Simulation summary

With r2SCAN on HSE06 geometries, we obtain for Ta on Hf's site next to Zr on Hf's site in monoclinic HfO2 [P21/c] (charge 0, spin 1/2, about C1 symmetry, nucleus: O with 1 Ta at 2.15 Å, 1 Zr at 2.18 Å and 2 Hf at 2.21 to 2.27 Å, 2.15 Å from the atom with the most spin) (remark: in a test radical the isotropic part was over 25% off the all-electron value) an isotropic ¹⁷O hyperfine constant A_iso of -2.62 MHz and a uniaxial hyperfine constant b of the oxygen-17 nucleus (A∥ = a + 2b) of -4.49 MHz.